First-principles data

With r²SCAN on HSE06 geometries, we obtain for interstitial Mo in 4H-SiC (4H polytype, charge +2, spin 1, about Cs symmetry, nucleus: Mo with 6 C at 2.13 to 2.30 Å and 6 Si at 2.20 to 2.57 Å, part of the defect and with the most spin) (remark: not checked against measurements; the ground state is unsure) a ⁹⁵Mo nuclear quadrupole coupling constant of -3.19 MHz.